copper in Fm-3m, solute element Ge at the (111)-oriented free surface, unreconstructed stepped (332) surface, 11.7 Å wide terraces, close-packed B steps with triangular microfacets, decorated with one Ge adatom every 7.6 Å along the edge / PBEsol (remark: converged only to about 0.04 eV) / change in work function (Φ − Φ_clean): 0.10 eV
rhodium metal in Fm-3m, solute element W at the (111)-oriented free surface, unreconstructed stepped (332) surface, 12.3 Å wide terraces, close-packed B steps with triangular microfacets, decorated with one W adatom every 8.0 Å along the edge / PBEsol (remark: converged only to about 0.04 eV) / change in work function (Φ − Φ_clean): -0.10 eV